Calculated properties

## La₄N₂O₃ [#12], (010)-oriented surface, 7.3 Å thin film
LDA results
ionization energy: 3.41 eV

## strontium tin sulfide (Sr₂SnS₃) [#15], (110)-oriented surface, 10.8 Å thin film
HISS results
ionization energy: 4.56 eV

## zirconium tin selenide (ZrSnSe₄) [#11], 2D form, 2-layer
HSE06+D3 results
ionization energy: 6.43 eV

## magnesium cadmium zinc sulfide (MgCd₃Zn₂S₆) [#157], (101̄0)-oriented surface, 12.0 Å thin film
r²SCAN results
ionization energy: 6.43 eV

## cesium telluride (Cs₂Te₃) [#36], (110)-oriented surface, 6.9 Å thin film
r²SCAN results
ionization energy: 4.10 eV

## indium rhodium oxide (InRhO₃) [#62], (001)-oriented surface, 5.3 Å thin film
GGA-PBEsol results
ionization energy: 5.20 eV

## cadmium zinc sulfide (CdZnS₂) [#33], (010)-oriented surface, 11.9 Å thin film
vdW-DF2 results
ionization energy: 6.41 eV

## Ga₄Se₃S [#12], 2D form, 1L
rVV10 results
remark: doubtful
ionization energy: 5.96 eV

## scandium gallium nitride (Sc₃Ga₂N₅), thin (001)-oriented layer, around 8 Å thick, {110} surface in the parent cubic setting
HSE results
ionization energy: 3.26 eV

## magnesium titanium oxide (MgTiO₃) [#2], (100)-oriented surface, 10.0 Å thin film
HSE results
ionization energy: 6.55 eV

## holmium thallium sulfide (HoTlS₂) [#166], (112̄0)-oriented surface, 4.0 Å thin film
r²SCAN results
remark: not the ground state
ionization energy: 5.70 eV

## indium gallium aluminum antimonide (InGa₄AlSb₆) [#8], (010)-oriented surface, 13.1 Å thin film
GGA-PBEsol results
ionization energy: 4.73 eV

## barium copper bismuth telluride (BaCuBiTe₃) [#11], (010)-oriented surface, 4.4 Å thin film
GGA-PBEsol results
ionization energy: 4.43 eV

## InPO4 [I-4], (100) surface, 7.8 Å film
HSE12s results
ionization energy: 9.88 eV

## WSb₂S [#12], (010)-oriented surface, 4.8 Å thin film
r²SCAN results
ionization energy: 4.35 eV

## KCO₂H [#63], (100)-oriented surface, 8.8 Å thin film
HSE results
ionization energy: 7.86 eV

## cubic PdRb₂I₆, (111)-oriented surface, 6.4 Å thin film
rev-vdW-DF2 results
ionization energy: 5.47 eV

## La2AsSb [P63/mmc], (11-20) surface, 6.6 Å film
HISS results
remark: doubtful: this k-mesh is coarse for a metal
ionization energy: 3.82 eV

## nickel oxide (Ni₅O₈) [#12], (100)-oriented surface, 13.5 Å thin film
HSE results
remark: not the ground state
ionization energy: 6.40 eV

## strontium thorium bromide (SrThBr₆) [#51], 2D form, 1L
rVV10 results
ionization energy: 6.71 eV

## hafnium sulfide (HfS) [#109], (100)-oriented surface, 11.8 Å thin film
BEEF-vdW results
ionization energy: 4.41 eV

## Sr₂ZnNBi [#11], (010)-oriented surface, 6.3 Å thin film
vdW-DF-cx results
remark: doubtful
ionization energy: 3.11 eV

## beryllium selenide (BeSe), 2D form
HSE results
ionization energy: 6.34 eV

## ZrTiI4, neutral I vacancy (site 2 of 4) in a sheet, 36-atom cell
r²SCAN+D3(BJ)-ATM results
ionization energy: 4.22 eV

## Ga3BNAs3 [Cm], (010) surface, 5.5 Å film
r²SCAN results
ionization energy: 5.17 eV

## AuLaSrSTe₂ [#63], (010)-oriented surface, 7.2 Å thin film
HSE results
ionization energy: 4.48 eV

## lanthanum vanadium oxide (LaVO₃), thin (100)-oriented layer, thickness ≈ 8 Å, Se substituted for the outermost O
r²SCAN results
ionization energy: 5.70 eV

## hafnium tin sulfide (HfSn₂S₆) [#12], 2D form, 1L
LDA results
ionization energy: 6.73 eV

## sodium cadmium tin sulfide (Na₂CdSnS₄) [#82], (100)-oriented surface, 9.7 Å thin film
HSE results
ionization energy: 6.36 eV

## MgSc2SnO6, (10-10) film, about 9 Å thick (on the ordered crystal's own axes), with Al for the outermost Sc
HISS results
ionization energy: 7.15 eV

## CoC₄N₂H₄Cl₂, substitutional P impurity at the C site in a sheet, 1/8 substitution
HSE results
remark: doubtful: the run may have ended in a false, metastable or unconverged electronic or spin state
ionization energy: 5.89 eV

## AlGa₂PAs₂ [#44], (010)-oriented surface, 5.9 Å thin film
LDA results
ionization energy: 5.62 eV